Simulation summary

## Ba<sub>5</sub>B<sub>4</sub>O<sub>10</sub>F<sub>2</sub> (10-1) in C2/c, terminated by Ba over O, from the bulk band edges
DFT-HSE06 results
ionization potential: 5.7 eV

## ordered Sc<sub>0.25</sub>Ga<sub>0.75</sub>N in Cm, Sc-site Mg
DD-RSH-CAM results
remark: further charges may be stable
emission width at 300 K (electron capture at charge 0): 0.52 eV

## Heusler Ni2MnGe in Fm-3m, (100) surface, ending in half a plane of Ni over MnGe
DFT-r2SCAN results
outer atoms move out from slab middle (Ni): -0.31 Å

## MgTi<sub>2</sub>O<sub>2</sub>(PO<sub>4</sub>)<sub>2</sub> in P2<sub>1</sub>/c, interstitial Ti, in the growth that favours it most
r²SCAN with HSE06 band edges results
remark: further charges may be stable
formation energy with Fermi level at valence band top (charge +4): -10.56 eV
formation energy with Fermi level at valence band top (charge +3): -8.66 eV
formation energy with Fermi level at valence band top (charge +2): -6.21 eV